crystal  symmetry  system  theory  remark  result
HCO adsorbed on Ir(111) precovered with 1.9 (EtCp) per nm²  -  1.61 nm² cell  RPBE//rev-vdW-DF2  the same calculation in rev-vdW-DF2 missed its lab check on clean surfaces; the clean surface's cell may differ in width  adsorption energy difference from the bare surface (positive if weaker) 0.19 eV
polar orthorhombic (Pca21) Hf₀.₅Zr₀.₅O₂ with Sn on 6.25% of the cation sites  -  (111) film, in-plane biaxial strain +2%, a single quasi-random Hf₁₅Zr₁₅Sn₂O₆₄ configuration  r2SCAN+rVV10  not checked against measurements  mean static k value at fixed strain 25.1; static dielectric constant normal to the film at fixed strain 23.3; mean optical dielectric constant 4.85; κ along the long axis a (static, fixed strain) 20.1; constant-strain static dielectric constant, b-axis component 27.0; ε33^S (static, polar axis c) 28.1
amorphous phase of In-Ga-Zn-O with 1:4:1 cation stoichiometry  -  Ga atom (bonded to 5 O; to 4 O without the defect; 3.71 Å from the defect) at an O vacancy holding one H (charge -1; as H on metal; the missing O was bonded to 2 Ga; nearest metals Ga at 1.9 Å, Ga at 2.3 Å, Zn at 2.6 Å, Ga at 2.9 Å and Zn at 3.0 Å)  r2SCAN  such values missed their lab check; a learned potential made the glass; metals trap two of the electrons, and in HSE06 such forms are almost never as stable as charge +1  ⁷¹Ga NMR quadrupolar coupling parameter C_Q 14.9 MHz; EFG asymmetry parameter η 0.83
NiSi  Pnma  As-H pair (As on Si's site and interstitial H), MnP type structure, 96-site supercell, 2.20 Å apart, sharing 3 host neighbours, H beside 3 Ni and 1 Si  RPBE on rescaled r2SCAN geometries  not checked against measurements  binding energy (positive for attraction) -0.213 eV
4H-SiC  -  Ga_Si–Oᵢ complex, global-minimum configuration found for each charge state  DD-r2SCAN  the pair may not be bound; not checked against measurements  charge-state transition level (0/-) referenced to the VBM 1.79 eV; shift per unit pressure of the (0/-1) defect level measured from the valence band edge, ET − EV 1 meV/GPa; d[EC − ε(0/-1)]/dP 2 meV/GPa
bare Rh(111) surface  -  band of the Mo-Cl stretch of Cl bonded to Mo (one mode per cell) at the reacting site after the step MoO2Cl2 → MoO2Cl* + Cl*, supercell cross-section 1.0 nm²  PBEsol  such values missed their lab check in r2SCAN+rVV10; the product may have lower forms  harmonic frequency 413 cm^-1
PH3 adsorbed on α-quartz SiO2(10-10) with 7.6 vicinal silanols per nm²  -  coverage 0.76 per nm², intact  RPBE-D3//r2SCAN+rVV10  the same calculation in r2SCAN+rVV10 missed its lab check  adsorbate binding energy Eb (more negative = stronger binding) -0.27 eV
In on Si's site with added H near the interface of pseudomorphic Si0.75Ge0.25 on Si(001)  -  Si₀.₇₅Ge₀.₂₅ side of interface 1, d = 3.4 Å  r2SCAN  one site in one model; not checked against measurements  energy released on binding a free H atom when EF lies at the top of the Si₀.₇₅Ge₀.₂₅ valence band 2.03 eV; H binding energy Eb (free-atom reference, positive if bound, EF at Si₀.₇₅Ge₀.₂₅ midgap) 1.75 eV; binding energy with respect to free atomic hydrogen for a Fermi level at the Si₀.₇₅Ge₀.₂₅ conduction-band edge (positive means favourable) 1.46 eV
amorphous phase of In-Ga-Zn-O with 2:3:1 cation stoichiometry  -  Ga atom (neighbours O at 1.81, 1.83, 1.87 and 1.88 Å; nearest metal In at 2.93 Å; 3.88 Å from the defect) at interstitial H (charge +1; as a hydroxyl; nearest metals Ga at 2.3 Å, Ga at 2.6 Å, In at 2.6 Å, In at 3.0 Å and Ga at 3.0 Å)  r2SCAN  such values missed their lab check; a learned potential made the glass  ⁷¹Ga NMR quadrupolar coupling parameter C_Q -23.5 MHz; EFG asymmetry parameter η 0.45
PtSi  Pnma, no. 62  free-standing [100] nanowire (d = 1.17 nm), 40 atoms per unit cell, composition Pt₂₀Si₂₀  RPBE on rescaled r2SCAN geometries  this method missed its lab check on elements' work functions; partly reconstructed from the ideal cut  work function 4.60 eV
nitrided Si(001)/SiO₂ stack  -  regular Si-Si bond with added O (charge 0; 1.1 Å into the Si from the interface; nearest its centre are O at 0.2 Å, Si at 1.6 Å and Si at 1.6 Å) in a stack  PBEsol on HSE06 geometries  atoms' shifts narrowly missed their lab check; one small model of the interface  initial-state Si 2p binding energy shift due to the defect, for a single atom 3.2 Å from the defect centre 0.10 eV; initial-state Si 2p binding energy shift due to the defect, for a single atom 3.3 Å from the defect centre 0.10 eV; average initial-state Si 2p BE shift due to the defect for 2 atoms 3.4 Å from its center 0.05 eV; initial-state Si 2p binding energy shift due to the defect, for a single atom 3.8 Å from the defect centre 0.01 eV; initial-state O 1s binding energy shift due to the defect, for a single atom 4.0 Å from the defect centre 0.00 eV; initial-state N 1s binding energy shift due to the defect, for a single atom 4.0 Å from the defect centre 0.01 eV
wurtzite GaN  -  P_N–V_Ga complex, total spin moment of 1 μB in the -2 charge state and 0 μB in the -3 charge state  HSE06  the same atoms are lower as another defect; such values missed their lab check  relaxation energy in charge state -2, from the equilibrium geometry of charge state -3 0.47 eV; SHR in charge state -2, from the geometry of charge state -3 12; ħω_eff, charge state q = -2, along the -2/-3 configuration coordinate 31 meV; relaxation energy in charge state -3, from the equilibrium geometry of charge state -2 0.49 eV; SHR in charge state -3, from the geometry of charge state -2 13; ħω_eff, charge state q = -3, along the -2/-3 configuration coordinate 31 meV